compound; symmetry; system; functional; remark; result; experiment
Bi2Mo3Te3; P21/m; (101) surface; r²SCAN+rVV10; -; surface energy γ 0.28 J/m²; -
Sc6Se3S4; R3, no. 146; -; revTPSS; -; atomic volume 19.7 Å^3/atom; -
Zr2Hf14C9; R-3m, no. 166; -; r²SCAN, from the Fermi surface; -; direction-averaged plasma frequency 1.95 eV; -
Fe6Ta4TiSb5; R3m, no. 160; -; r²SCAN; -; "maximum local magnetic moment 2.08 Bohr magnetons; volume magnetization μ0M 0.04 T; min(E_non-FM) − EFM -29 meV per magnetic atom"; -
HfMgS3; R3c, no. 161; -; r²SCAN; -; "G-modulus 43 GPa; modulus of elasticity 111 GPa"; -
CaP3NOF18; P1, no. 1; -; the Bethe-Salpeter equation for an X-ray absorption spectrum (on r²SCAN's bands); -; X-ray absorption cross section at the first maximum of the oxygen K edge from the Bethe–Salpeter equation 8.88 Mb; -
Sn4Ru3Sb3; Im-3m, no. 229; (110) face; r²SCAN; -; surface energy γ 1.13 J/m²; -
TiV2O7; C2/c; -; r²SCAN+U; -; formation energy from the elements -2.59 eV atom⁻¹; -
2H-silicon carbide; P63mc, no. 186; -; r²SCAN; -; formation energy from the elements -0.29 eV atom⁻¹; SiC (β, cubic, F-43m): formation enthalpy = -65.3 kJ/mol, or -0.338 eV/atom (298 K)
Sc5Si2S3; C2/m, no. 12; -; GGA-PBEsol; -; resistivity ρ at 300 K 20.0 μΩ-cm; -
2H-WS2; P63/mmc; -; HSE06 with spin-orbit coupling where it matters, at 300 K; -; conduction-band DOS effective mass from HSE06 1.73 m0; -
Li2NiHfO4; P2/m; -; r²SCAN+U; -; "D_calc 6.66 g cm⁻³; E_hull (compound itself excluded from the hull) 59 meV per atom"; -
NiZnO2; R-3m, no. 166; -; r²SCAN+U; -; "G-modulus 85 GPa; modulus of elasticity 225 GPa"; -
Ni3GeSi5; P3m1, no. 156; -; r²SCAN; -; "plasma frequency anisotropy ωp,mid/ωp,max along the principal axes 1; solar absorptance of a flat surface 45 %; daylight transmittance at a film thickness of 10 nm 24 %; negative of the ratio of the real to the imaginary part of the permittivity at 555 nm 0.00; power reflection coefficient at 555 nm 47 %; difference in %R between polarizations (λ = 555 nm) 0 points"; -
Re2SeS3; P-1, no. 2; -; HSE; -; calculated electronic band gap 1.40 eV; -
Ca4Sb2S; I-42d, no. 122; (211) face; r²SCAN+rVV10; -; surface energy γ 0.78 J/m²; -
GaAcN2; P212121, no. 19; (102) face; r²SCAN; -; surface energy γ 1.10 J/m²; -
SnRh3Fe2; Cmmm, no. 65; -; r²SCAN; -; bulk modulus K 201 GPa; -
CdCuKTe2; Pnma, no. 62; temperature: 300, mass of: K, mass: 204.4; Boltzmann equation in PET-MAD, on a structure that the potential relaxed and DFT didn't, with K's mass set to 204.4; -; mean frequency-normalised phonon broadening at 300 K from Boltzmann transport using an ML force field with one element's atomic mass artificially changed 19.2 %; -
WRe8C; Pmn21; -; r²SCAN; -; formation energy from the elements 0.01 eV atom⁻¹; -
AgAsS2; Cc; -; r²SCAN+rVV10; -; "G-modulus 12 GPa; modulus of elasticity 33 GPa"; -
NiKF5; Pna21, no. 33; temperature: 300; Boltzmann equation in r²SCAN; -; "r2SCAN direction-averaged lattice thermal conductivity κL at 300 K 0.52 W/(m K); lattice thermal conductivity along the least conductive direction at 300 K (BTE, r2SCAN) 0.42 W/(m K); ratio of κL in the most conductive direction to that in the least conductive at 300 K (Boltzmann transport, r²SCAN) 1.57; r2SCAN BTE mode-averaged phonon linewidth normalized by frequency at 300 K 7.80 %; relative coherence contribution to the lattice thermal conductivity at 300 K (BTE, r2SCAN) 54.00 %"; -
ZrScLaBaO6; C2/m, no. 12; -; HSE; -; "calculated direct band gap 5.17 eV; calculated SOC-corrected band gap 5.14 eV"; -
InNbO4; P2/c; -; r²SCAN; -; net magnetic moment μ 0.00 μB per atom; -
Ti8Sc6ZnMgN16; Pmm2, no. 25; -; r²SCAN, from the optical spectrum; -; intraband plasma energy ħω_p 4.09 eV; -
Sn3AgPt2Th2Tm; P3m1, no. 156; -; HSE; 4f levels left out; "calculated direct band gap 1.10 eV; calculated SOC-corrected band gap 0.40 eV"; -
MgGe4S2; P-3m1, no. 164; -; HSE06+D3; -; net magnetic moment μ 0.00 μB per atom; -
Sn8Te3S12Cl8; P1; no spin; r²SCAN+rVV10; -; calculated electronic band gap 0.48 eV; -
Be4Cu; P21/m, no. 11; -; r²SCAN; -; "G-modulus 95 GPa; modulus of elasticity 232 GPa"; -
Be2MgH6; P-31m, no. 162; -; r²SCAN; -; bulk modulus K 72 GPa; -
Ga4Cd3HgAs4S4; Pm, no. 6; -; r²SCAN+rVV10; -; "G-modulus 30 GPa; modulus of elasticity 78 GPa"; -
calcite-type lutetium borate; -; -; PBE0; without LO-TO splitting; highest phonon wavenumber at q = 0 (without LO–TO splitting) 1269 cm-1; -